r2SCAN gives tetragonal potassium copper selenide KCu4Se3 in No. 123 a ρλ along the worst axis of 111 ×10⁻¹⁶ Ω m².

r2SCAN gives monoclinic intermetallic Y4Pt2Zn5 in No. 10 a ρλ along the worst axis of 20.3 ×10⁻¹⁶ Ω m².

r2SCAN gives monoclinic intermetallic Sc8Fe2Pd in No. 12 a ρλ along the worst axis of 46.7 ×10⁻¹⁶ Ω m².

r2SCAN gives Zr6Rh5Pt in Immm a ρλ along the worst axis of 14.7 ×10⁻¹⁶ Ω m².

r2SCAN gives trigonal intermetallic AgZn7Ga4 in No. 164 a ρλ along the worst axis of 15.1 ×10⁻¹⁶ Ω m².

r2SCAN gives orthorhombic europium titanium nitride EuTiN2 in No. 59 a ρλ along the worst axis of 339 ×10⁻¹⁶ Ω m² and a current spin polarisation P of -28 %.

r2SCAN predicts that tetragonal strontium magnesium gold germanide Sr2MgAu4Ge3 in No. 115 has a ρλ along the worst axis of 19.4 ×10⁻¹⁶ Ω m².

r2SCAN gives orthorhombic intermetallic Ca3Al11 in No. 71 a ρλ along the worst axis of 22.4 ×10⁻¹⁶ Ω m².

r2SCAN gives YFeNi4 in Cmmm a ρλ along the worst axis of 14.1 ×10⁻¹⁶ Ω m² and a current spin polarisation P of 32 %.

r2SCAN gives rhombohedral Y8P3NS4 in No. 166 a ρλ along the worst axis of 27.9 ×10⁻¹⁶ Ω m².

r2SCAN predicts that monoclinic intermetallic Ca3NiSn3 in No. 12 has a ρλ along the worst axis of 59.2 ×10⁻¹⁶ Ω m².

r2SCAN predicts that monoclinic Y2SiSe in No. 15 has a ρλ along the worst axis of 87.4 ×10⁻¹⁶ Ω m².

r2SCAN predicts that hexagonal intermetallic Mg3Pd2AuIn3 in No. 189 has a ρλ along the worst axis of 18.5 ×10⁻¹⁶ Ω m².

r2SCAN predicts that hexagonal niobium chromium boride NbCrB4 in No. 191 has a ρλ along the worst axis of 19.8 ×10⁻¹⁶ Ω m².

r2SCAN gives monoclinic Hf4W2C3P3 in No. 15 a ρλ along the worst axis of 33.9 ×10⁻¹⁶ Ω m².

r2SCAN predicts that monoclinic intermetallic TiCoPd in No. 12 has a ρλ along the worst axis of 29.0 ×10⁻¹⁶ Ω m².

r2SCAN predicts that tetragonal niobium palladium arsenide Nb5Pd4As4 in No. 87 has a ρλ along the worst axis of 29.5 ×10⁻¹⁶ Ω m².

r2SCAN predicts that trigonal intermetallic HfPt3Zn2 in No. 164 has a ρλ along the worst axis of 21.1 ×10⁻¹⁶ Ω m².

r²SCAN+rVV10 gives rhombohedral intermetallic La2CoNi in No. 160 a ρλ along the worst axis of 33.9 ×10⁻¹⁶ Ω m².

r2SCAN predicts that orthorhombic barium indium silicide BaIn2Si2 in No. 63 has a ρλ along the worst axis of 69.6 ×10⁻¹⁶ Ω m².

r2SCAN gives hexagonal thulium gold germanide TmAuGe in No. 186 a ρλ along the worst axis of 247 ×10⁻¹⁶ Ω m².

r2SCAN gives Y5P4O in I4 a ρλ along the worst axis of 39.1 ×10⁻¹⁶ Ω m².

r2SCAN predicts that tetragonal intermetallic YHfRu2 in No. 123 has a ρλ along the worst axis of 11.8 ×10⁻¹⁶ Ω m².

r2SCAN predicts that tetragonal intermetallic Nb3Au2 in No. 139 has a ρλ along the worst axis of 22.4 ×10⁻¹⁶ Ω m².